Calculated properties

At the r2SCAN+rVV10 level, polar orthorhombic (Pca21) Hf0.5Zr0.5O2 with Eu on 6.25% of the cation sites and compensating vacancies on 1.56% of the O sites (stress-free, one quasi-random Hf15Zr15Eu2O63 cell) (remark: not checked against measurements; 4f levels left out) shows a theoretical VBM–CBM gap (counting any defect levels) of 3.77 eV.
At the HSE06 on r2SCAN+rVV10 geometries level, Y-substituted wurtzite GaN (50% cation-site substitution) (zero stress, single Ga24Y24N48 SQS, homogeneous polarization switching via the nonpolar h-BN-like phase) shows a theoretical VBM–CBM gap (at the transition state) of 2.20 eV.
According to DFT (PBEsol), the noncentrosymmetric orthorhombic Pca2₁ polymorph of Hf0.5Zr0.5O2 (Hf16Zr16O64 SQS supercell, one configuration, matched to the polar phase's (001) plane at -1% biaxial strain, own lowest-energy orientation) (remark: not checked against measurements) has a theoretical VBM–CBM gap of 4.04 eV.
According to HSE06 on r2SCAN+rVV10 geometries, perovskite SrTiO3 with 1 Sr replaced by Ba in a supercell of 4 formula units ((001) film at +1% biaxial strain, space group Pmm2) (remark: not checked against measurements; for one orientation of the dopants) has a theoretical VBM–CBM gap of 3.56 eV.
At the HSE06 hybrid DFT level, wurtzite-phase Zn0.67Mg0.33O with an uncompensated oxygen vacancy concentration of 6.25% of O sites (zero stress, one Zn32Mg16O45 special quasirandom structure (SQS)) (remark: this method missed its lab check) shows a theoretical VBM–CBM gap (counting any defect levels) of 3.22 eV.
At the HSE06 on r2SCAN+rVV10 geometries level, Ti-doped wurtzite GaN with Ti on 18.8% of cation sites and charge-compensating vacancies on 6.25% of cation sites (zero stress, one Ga36Ti9N48 special quasirandom structure (SQS)) (remark: this method missed its lab check) shows a theoretical VBM–CBM gap (counting any defect levels) of 3.04 eV.
At the HSE06 on r2SCAN+rVV10 geometries level, polar orthorhombic (Pca21) HfO2 with Y on 18.8% of the cation sites and compensating vacancies on 4.69% of the O sites (zero stress, one Hf26Y6O61 special quasirandom structure (SQS)) (remark: not checked against measurements; the polar phase is strongly distorted) shows a theoretical VBM–CBM gap (counting any defect levels) of 5.55 eV.
At the HSE06 on r2SCAN+rVV10 geometries level, cubic rocksalt (B1) Al0.67Sc0.33N with 4.17% lutetium substitution on the cation sublattice (zero stress, one Al30Sc16Lu2N48 special quasirandom structure (SQS)) (remark: this method missed its lab check) shows a theoretical VBM–CBM gap (counting any defect levels) of 2.26 eV.
At the HSE06 on r2SCAN+rVV10 geometries level, Pbca-phase ZrO2:Ge (Ge on 3.12% of cation sites) containing uncompensated vacancies on 1.56% of O sites (zero stress, one Zr31GeO63 special quasirandom structure (SQS)) (remark: not checked against measurements) shows a theoretical VBM–CBM gap (counting any defect levels) of 3.71 eV.
According to DFT-LDA, monoclinic (P21/c) HfO2 with C on 3.12% of the cation sites (stress-free, one quasi-random Hf31CO64 cell) (remark: not checked against measurements) has a theoretical VBM–CBM gap (counting any defect levels) of 3.83 eV.
At the r2SCAN meta-GGA level, Pbca-phase ZrO2:Sn (Sn on 6.25% of cation sites) containing uncompensated vacancies on 3.12% of O sites (zero stress, one Zr30Sn2O62 special quasirandom structure (SQS)) (remark: not checked against measurements) shows a theoretical VBM–CBM gap (counting any defect levels) of 2.79 eV.
At the r2SCAN meta-GGA level, orthorhombic Pbca (antipolar) ZrO2 doped with Mo at a 12.5% cation-site fraction, charge balanced by cation vacancies at a 6.25% cation-site fraction (zero stress, one Zr26Mo4O64 special quasirandom structure (SQS)) (remark: not checked against measurements) shows a theoretical VBM–CBM gap (counting any defect levels) of 2.08 eV.
According to DFT (PBEsol), Ce-doped t-HfO2 (P42/nmc, 12.5% Ce on cation sites) (zero stress, one Hf28Ce4O64 special quasirandom structure (SQS)) (remark: not checked against measurements; the tetragonal cell is distorted, and is tetragonal only on average) has a theoretical VBM–CBM gap (counting any defect levels) of 2.02 eV.
According to HSE06 on r2SCAN+rVV10 geometries, a (110) superlattice of perovskite SrTiO3 and BaTiO3 (1 and 3 cation planes in turn, stress-free, space group Pm) (remark: not checked against measurements) has a theoretical VBM–CBM gap of 3.72 eV.
At the HSE06 on r2SCAN+rVV10 geometries level, polar orthorhombic (Pca21) Hf0.5Zr0.5O2 with Gd on 12.5% of the cation sites and compensating vacancies on 3.12% of the O sites ((111) growth plane, +2% biaxial strain, disorder represented by a single quasi-random Hf14Zr14Gd4O62 supercell) (remark: not checked against measurements; the polar phase is strongly distorted; 4f levels left out) shows a theoretical VBM–CBM gap (counting any defect levels) of 5.24 eV.
At the DFT (PBEsol) level, GaN with dual cation substitution by Ca (8.33%) and Si (8.33%) in the layered-hexagonal (h-BN-type) phase, layers held planar (zero stress, one Ga40Ca4Si4N48 special quasirandom structure (SQS)) (remark: the same calculation in HSE06 missed its lab check) shows a theoretical VBM–CBM gap (counting any defect levels) of 1.40 eV.
According to HSE06 hybrid DFT, B4 Zn0.67Mg0.33O with 2.08% S occupancy of the anion site (zero stress, one Zn32Mg16O47S special quasirandom structure (SQS)) (remark: this method missed its lab check) has a theoretical VBM–CBM gap (counting any defect levels) of 3.12 eV.
At the HSE06 on r2SCAN+rVV10 geometries level, rock salt GaN with Zn on 4.17% of the cation sites and Nb on 2.08% of the cation sites (stress-free, one quasi-random Ga45Zn2NbN48 cell) (remark: this method missed its lab check) shows a theoretical VBM–CBM gap (counting any defect levels) of 1.75 eV.
At the HSE06 on r2SCAN+rVV10 geometries level, layered hexagonal (held flat) GaN with Yb on 8.33% of the cation sites (stress-free, one quasi-random Ga44Yb4N48 cell) (remark: this method missed its lab check; 4f levels left out) shows a theoretical VBM–CBM gap (counting any defect levels) of 2.60 eV.
According to HSE06 on r2SCAN+rVV10 geometries, TiO2 in the rutile structure with Ca on 1 of the Ti sites and F on 2 of the O sites in 16 formula units (most stable configuration found, fully relaxed cell, P1 symmetry) (remark: not checked against measurements; the rutile cell can't hold a distortion that may lower it) has a theoretical VBM–CBM gap of 3.49 eV.
At the DFT-LDA level, P21/c HfO2 with 6.25% of the cations replaced by Al, charge-balanced by O vacancies at 1.56% site concentration (zero stress, one Hf30Al2O63 special quasirandom structure (SQS)) (remark: not checked against measurements) shows a theoretical VBM–CBM gap (counting any defect levels) of 3.90 eV.
At the HSE06 on r2SCAN+rVV10 geometries level, tin-doped ZrO2, orthorhombic, space group Pbcn (No. 60), 37.5% cation-site doping (zero stress, one Zr20Sn12O64 special quasirandom structure (SQS)) (remark: not checked against measurements) shows a theoretical VBM–CBM gap (counting any defect levels) of 4.99 eV.
At the r2SCAN meta-GGA level, (Mg, Ti)-codoped w-GaN with Mg on 8.33% and Ti on 8.33% of cation sites (zero stress, one Ga40Mg4Ti4N48 special quasirandom structure (SQS)) (remark: the same calculation in HSE06 missed its lab check) shows a theoretical VBM–CBM gap (counting any defect levels) of 2.10 eV.
At the HSE06 on r2SCAN+rVV10 geometries level, Sc-doped wurtzite GaN with Sc on 16.7% of cation sites, confined to alternate (0001) planes (σ = 0, Ga40Sc8N48 supercell) (remark: this method missed its lab check) shows a theoretical VBM–CBM gap (counting any defect levels) of 3.51 eV.